{"compound": "Li3SbS3Te", "space_group": "R3m", "method": "GGA-PBEsol", "remark": "without LO-TO splitting", "highest-frequency Γ mode without LO–TO splitting [cm-1]": 416}
{"compound": "Ba2HFCl2", "space_group": "P-4m2, #115", "system": "on the lattice of Sr2HFCl2", "method": "GGA-PBEsol", "remark": "without LO-TO splitting", "highest-frequency Γ mode without LO–TO splitting [cm-1]": 953}
{"compound": "MgHgZnCdTe4", "space_group": "Cm", "system": "-2% biaxial strain in the (010) plane", "method": "HSE", "remark": "without LO-TO splitting", "highest-frequency Γ mode without LO–TO splitting [cm-1]": 258}
{"compound": "KAgZnS2", "space_group": "P2/c", "method": "r²SCAN", "remark": "without LO-TO splitting", "highest-frequency Γ mode without LO–TO splitting [cm-1]": 322}
{"compound": "Mg4AlNbO8", "space_group": "F-43m, #216", "method": "PET-MAD-S 1.6 (machine-learned potential)", "remark": "without LO-TO splitting", "highest-frequency Γ mode without LO–TO splitting [cm-1]": 842}
{"compound": "Fe4Ga3", "space_group": "I4/mmm, #139", "method": "GGA-PBEsol", "remark": "without LO-TO splitting", "highest-frequency Γ mode without LO–TO splitting [cm-1]": 275}
{"compound": "Ca4SrO5", "space_group": "I4/m, #87", "method": "GGA-PBEsol", "remark": "without LO-TO splitting", "highest-frequency Γ mode without LO–TO splitting [cm-1]": 412}
{"compound": "LaAgOSe", "space_group": "P4/nmm", "system": "+1% uniaxial strain along [001]", "method": "HSE", "remark": "without LO-TO splitting", "highest-frequency Γ mode without LO–TO splitting [cm-1]": 442}
{"compound": "AgHg2LuSe2S2", "space_group": "Cm, #8", "method": "r²SCAN", "remark": "without LO-TO splitting", "highest-frequency Γ mode without LO–TO splitting [cm-1]": 292}
{"compound": "Cs3AgTe", "space_group": "P63/m, #176", "system": "-1.5% uniaxial strain along [0001], other dimensions held", "method": "SevenNet-0 (machine-learned potential)", "remark": "without LO-TO splitting", "highest-frequency Γ mode without LO–TO splitting [cm-1]": 197}
{"compound": "Li6YLuBi4", "space_group": "C2/m", "method": "PET-OMAD-S (machine-learned potential)", "remark": "without LO-TO splitting", "highest-frequency Γ mode without LO–TO splitting [cm-1]": 375}
{"compound": "Ga5N2PAs2", "space_group": "Cm", "method": "r²SCAN", "remark": "without LO-TO splitting", "highest-frequency Γ mode without LO–TO splitting [cm-1]": 569}